Computed values

Formula  Symmetry  Functional  Remark  Formation energy [eV/atom]  lab value
AlB2N2As  Cm  PBEsol  -  -0.66  -
Li<sub>2</sub>NbTaO<sub>6</sub>  R3, no. 146  MACE-MPA-0 (machine-learned potential)  -  -2.73  -
NbN  Fm-3m, no. 225  PET-MAD-S 1.6 (machine-learned potential)  -  -1.13  NbN (phase not stated): formation enthalpy -56.2 kcal/mol (298 K)
LaNi4Sn2  I4/mcm  PBE  -  -0.43  -
Ag<sub>3</sub>Pd<sub>3</sub>Sn<sub>2</sub>  Pm, no. 6  MACE-MPA-0 (machine-learned potential)  doubtful: it relaxed to a cell whose proportions differ from the given one's by over 8%  -0.29  -
WZrS<sub>3</sub>Se  P3m1, no. 156  LDA  doubtful: it includes the strain energy of another functional's geometry  -1.10  -
α-NaS  P-62m  PBE+D3(BJ)  -  -0.97  formation enthalpy -94.9 kcal/mol for Na2S2 (298 K)
TaNb3P4  Pmm2  PBE  doubtful: it includes the strain energy of another functional's geometry  -1.02  -
K<sub>2</sub>AuFeH<sub>6</sub>  P4/mmm, no. 123  AM05  -  0.01  -
TiNbCo<sub>2</sub>Si<sub>2</sub>  P2<sub>1</sub>/m, no. 11  PET-OMat-S (machine-learned potential)  -  -0.77  -
Ca<sub>2</sub>ZrHfO<sub>6</sub>  Fm-3m, no. 225  MACE-MPA-0 (machine-learned potential)  -  -3.32  -
CoNiGeSi  P21  PET-OMat-S (machine-learned potential)  -  -0.33  -
Sr<sub>6</sub>Cr<sub>5</sub>O<sub>15</sub>  C2, no. 5  PBE+U  -  -2.69  -
Ti<sub>2</sub>IrCo<sub>5</sub>  Amm2, no. 38  LDA  -  -0.39  -
YZnFeO4  R3m  PBEsol  -  -2.14  -
TaTiCo6Al4  Pmm2  PET-OMat-S (machine-learned potential)  -  -0.51  -
ZrSiC2  P63mc  LDA  -  0.01  -
Sn2CGe  P3m1  PW91  doubtful: it includes the strain energy of another functional's geometry  0.64  -
SrFeZrTiO<sub>6</sub>  F-43m, no. 216  PBE  -  -2.47  -
BiSbSTe2  R3m  PET-OMat-S (machine-learned potential)  -  0.06  -
AlNbO<sub>4</sub>  P2/c, no. 13  SevenNet-l3i5 (machine-learned potential)  -  -2.73  -
Ga<sub>5</sub>PAsSb<sub>3</sub>  R3m, no. 160  PBE  doubtful: it includes the strain energy of another functional's geometry  -0.19  -
BiSbTe<sub>3</sub>  R3m, no. 160  PBE+D3(BJ)  -  -0.18  -
RhAuGe<sub>2</sub>  Pmn2<sub>1</sub>, no. 31  PBE  -  -0.23  -